hydroxylated monoclinic HfO2(-111) with 2.3×10¹⁴ cm⁻² terminal and 2.3×10¹⁴ cm⁻² bridging OH groups, reaction O-H* + Si(nPr)Cl3 → O-Si(nPr)Cl2* + HCl (first ligand exchange), surface supercell of 1.31 nm² by rev-vdW-DF2//r2SCAN+rVV10 (remark: not checked against measurements; that state lies past the path's highest saddle) => E_ads before reaction (negative = bound) -1.13 eV
reaction CCl2I2(g) → CClI2(g) + Cl(g) by B2GP-PLYP-D3(BJ)//ωB97X-D3(BJ) (remark: not checked against measurements) => bond strength (BDE, 0 K) 2.78 eV
SiH4 adsorbed on the mixed cobalt/silicon-terminated (100) face of CoSi already covered with 8.5 chlorine atoms per square nanometer, A = 1.17 nm² by optB88-vdW//rev-vdW-DF2 (remark: the same calculation in rev-vdW-DF2 missed its lab check on clean surfaces; the surface itself rearranges) => adsorption energy E_ads (negative = bound) -0.27 eV
gas-phase ion-pair formation e⁻ + ZnH(hmds) → ZnH⁻ + hmds⁺ (rearranged) + e⁻, hmds: bis(trimethylsilyl)amido by B2GP-PLYP-D3(BJ)//ωB97X-D3(BJ) (remark: not checked against measurements) => reaction threshold energy from thermochemistry at 0 K 8.97 eV